The (110) surface of Pb2CdSSe2 (I4mm) (11.9 Å film) was studied in GGA-PBEsol, where its ionization potential equals 4.48 eV.